We ran DFT-r2SCAN on an O atom (bonded to 2 In and 1 Ga; 2.18 Å from the defect) at an O vacancy with two H 3.5 and 4.1 Å away (charge 0; as two H on metals; the missing O was bonded to 1 In and 2 Ga; the metals nearest to the vacant site are Ga at 2.0 Å, In at 2.0 Å, Ga at 2.3 Å, In at 3.0 Å and In at 3.5 Å) in amorphous ternary oxide containing indium and gallium in a mole ratio of 1 to 2 (remark: not checked against measurements; a learned potential made the glass; with the core hole its sign may differ) and found that its O 1s binding energy shift without final-state effects, relative to the O average in the defect-free film is 0.06 eV and its initial-state O 1s core-level shift (CLS) from the same atom's binding energy in the pristine structure is 0.39 eV.
We ran DFT-r2SCAN on an O atom (bonded to 2 Ga and 1 Zn; 3.09 Å from the defect) at an O vacancy holding one H (charge +1; as H on metal; the missing O was bonded to 1 Ga and 3 Zn; nearest metals Zn at 1.9 Å, Zn at 1.9 Å, Ga at 2.0 Å, Zn at 2.4 Å and Zn at 3.7 Å) in amorphous ternary oxide containing gallium and zinc in a mole ratio of 1 to 1 (remark: not checked against measurements; a learned potential made the glass; without the cell's charged background, about 0.2 eV higher per unit of positive charge; with the core hole its sign may differ) and found that its O 1s binding energy shift without final-state effects, relative to the O average in the defect-free film is 0.20 eV and its initial-state O 1s core-level shift (CLS) from the same atom's binding energy in the pristine structure is 0.23 eV.
We ran DFT-r2SCAN on an O atom (neighbours Ga at 1.80 Å (which has 3 O), Zn at 2.06 Å (4 O), Zn at 2.11 Å (4 O), Zn at 2.16 Å (4 O); 2.41 Å from the defect) at an O vacancy (charge +2; the missing O was bonded to 2 Ga and 1 Zn; nearest metals Ga at 1.9 Å, Zn at 2.2 Å, Zn at 3.3 Å, Zn at 3.5 Å and Zn at 3.5 Å) in amorphous Ga-Zn oxide (Ga:Zn = 1:5) (remark: not checked against measurements; a learned potential made the glass; includes a lasting rearrangement of the glass; without the cell's charged background, about 0.2 eV higher per unit of positive charge; with the core hole its sign may differ) and found that its O 1s binding energy shift without final-state effects, relative to the O average in the defect-free film is 0.63 eV and its initial-state O 1s core-level shift (CLS) from the same atom's binding energy in the pristine structure is 0.76 eV.
When an O atom (bonded to 2 In and 1 Ga; 3.49 Å from the defect) at interstitial H (charge +1; as a hydroxyl; nearest metals In at 2.5 Å, In at 2.6 Å, In at 2.6 Å, In at 2.7 Å and Ga at 2.8 Å) in amorphous InGaZnO_x (In/Ga/Zn molar ratio 4/1/1) is calculated with DFT-r2SCAN (remark: not checked against measurements; a learned potential made the glass; without the cell's charged background, about 0.2 eV higher per unit of positive charge; with the core hole its sign may differ), the O 1s binding energy shift without final-state effects, relative to the O average in the defect-free film is -0.04 eV and the initial-state O 1s core-level shift (CLS) from the same atom's binding energy in the pristine structure is 0.04 eV.
We ran DFT-r2SCAN on an O atom (bonded to 3 Ga; 2.96 Å from the defect) at an O vacancy (charge 0; the missing O was bonded to 3 Ga; nearest metals Ga at 1.4 Å, Ga at 1.6 Å, Ga at 2.8 Å, Ga at 3.2 Å and Ga at 3.4 Å) in amorphous In-Ga oxide (In:Ga = 1:5) (remark: not checked against measurements; a learned potential made the glass; with the core hole its sign may differ) and found that its O 1s binding energy shift without final-state effects, relative to the O average in the defect-free film is 0.00 eV and its initial-state O 1s core-level shift (CLS) from the same atom's binding energy in the pristine structure is 0.08 eV.
When an O atom (bonded to 1 In, 1 Ga and 2 Zn; 2.84 Å from the defect) at an O vacancy holding one H (charge +1; as H on metal; the missing O was bonded to 2 In, 1 Ga and 1 Zn; nearest metals Ga at 1.7 Å, In at 2.2 Å, In at 2.5 Å, Zn at 2.5 Å and Ga at 3.2 Å) in amorphous In-Ga-Zn oxide (In:Ga:Zn = 2:1:3) is calculated with DFT-r2SCAN (remark: not checked against measurements; a learned potential made the glass; without the cell's charged background, about 0.2 eV higher per unit of positive charge; with the core hole its sign may differ), the O 1s binding energy shift without final-state effects, relative to the O average in the defect-free film is 0.36 eV and the initial-state O 1s core-level shift (CLS) from the same atom's binding energy in the pristine structure is 0.25 eV.
When an O atom (bonded to 3 In and 1 Zn; 3.37 Å from the defect) at an O vacancy (charge 0; the missing O was bonded to 3 In and 1 Zn; nearest metals In at 2.0 Å, In at 2.1 Å, Zn at 2.5 Å, In at 2.7 Å and Zn at 2.9 Å) in amorphous InGaZnO_x (In/Ga/Zn molar ratio 3/1/1) is calculated with DFT-r2SCAN (remark: not checked against measurements; a learned potential made the glass; it may ionize in a larger cell; with the core hole its sign may differ), the O 1s binding energy shift without final-state effects, relative to the O average in the defect-free film is -0.02 eV and the initial-state O 1s core-level shift (CLS) from the same atom's binding energy in the pristine structure is -0.18 eV.
When an O atom (bonded to 3 In; 3.80 Å from the defect) at an O vacancy (charge 0; the missing O was bonded to 3 In; nearest metals In at 1.8 Å, In at 1.9 Å, In at 2.4 Å, Zn at 3.0 Å and In at 3.8 Å) in amorphous In-Zn oxide (In:Zn = 5:1) is calculated with DFT-r2SCAN (remark: not checked against measurements; a learned potential made the glass; with the core hole its sign may differ), the O 1s binding energy shift without final-state effects, relative to the O average in the defect-free film is -0.51 eV and the initial-state O 1s core-level shift (CLS) from the same atom's binding energy in the pristine structure is 0.01 eV.
When an O atom (bonded to 2 Ga and 1 Zn; 3.53 Å from the defect) at interstitial H (charge -1; as H on metal; nearest metals Ga at 1.6 Å, Ga at 2.3 Å, Ga at 2.8 Å, Ga at 2.9 Å and Zn at 3.0 Å) in amorphous Ga-Zn oxide (Ga:Zn = 5:1) is calculated with DFT-r2SCAN (remark: not checked against measurements; a learned potential made the glass; usually not the lowest form at this charge; without the cell's charged background, about 0.2 eV higher per unit of positive charge; with the core hole its sign may differ), the O 1s binding energy shift without final-state effects, relative to the O average in the defect-free film is 0.15 eV and the initial-state O 1s core-level shift (CLS) from the same atom's binding energy in the pristine structure is -0.04 eV.
When an O atom (bonded to 3 Ga; 3.74 Å from the defect) at interstitial H (charge -1; as a hydroxyl; nearest metals Zn at 2.3 Å, Ga at 2.4 Å, Zn at 2.9 Å, Ga at 2.9 Å and Ga at 3.1 Å) in amorphous ternary oxide containing gallium and zinc in a mole ratio of 2 to 1 is calculated with DFT-r2SCAN (remark: not checked against measurements; a learned potential made the glass; metals trap two of the electrons; includes a lasting rearrangement of the glass; without the cell's charged background, about 0.2 eV higher per unit of positive charge; with the core hole its sign may differ), the O 1s binding energy shift without final-state effects, relative to the O average in the defect-free film is -0.69 eV and the initial-state O 1s core-level shift (CLS) from the same atom's binding energy in the pristine structure is -0.29 eV.
When an O atom (bonded to 1 In and 3 Zn; 3.01 Å from the defect) at an O vacancy holding two H (charge +2; as one H on metal and a hydroxyl; the missing O was bonded to 4 Zn; nearest metals Zn at 1.9 Å, Zn at 2.0 Å, Zn at 2.2 Å, Zn at 2.4 Å and Zn at 2.7 Å) in amorphous ternary oxide containing indium and zinc in a mole ratio of 1 to 5 is calculated with DFT-r2SCAN (remark: not checked against measurements; a learned potential made the glass; without the cell's charged background, about 0.2 eV higher per unit of positive charge; with the core hole its sign may differ), the O 1s binding energy shift without final-state effects, relative to the O average in the defect-free film is 0.07 eV and the initial-state O 1s core-level shift (CLS) from the same atom's binding energy in the pristine structure is 0.39 eV.
We ran DFT-r2SCAN on an O atom (bonded to 1 In and 2 Ga; 3.99 Å from the defect) at an O vacancy with one H 3.7 Å away (charge -1; as H on metal; the missing O was bonded to 1 In and 2 Ga; the metals nearest to the vacant site are In at 1.5 Å, In at 2.0 Å, In at 2.4 Å, In at 3.3 Å and Ga at 3.3 Å) in amorphous ternary oxide containing indium and gallium in a mole ratio of 1 to 1 (remark: not checked against measurements; a learned potential made the glass; it may ionize in a larger cell; metals trap two of the electrons, and in HSE06 such forms are almost never as stable as charge +1; without the cell's charged background, about 0.2 eV higher per unit of positive charge; with the core hole its sign may differ) and found that its O 1s binding energy shift without final-state effects, relative to the O average in the defect-free film is 0.84 eV and its initial-state O 1s core-level shift (CLS) from the same atom's binding energy in the pristine structure is -0.01 eV.
When an O atom (neighbours Zn at 1.91 Å (which has 4 O), Zn at 2.00 Å (5 O), In at 2.11 Å (6 O), Zn at 2.40 Å (5 O)) in amorphous ternary oxide containing indium and zinc in a mole ratio of 1 to 2 (defect-free, melt-quenched sample 3) is calculated with DFT-r2SCAN (remark: not checked against measurements; a learned potential made the glass), the O 1s binding energy shift without final-state effects, relative to the O average in the defect-free film is -0.85 eV.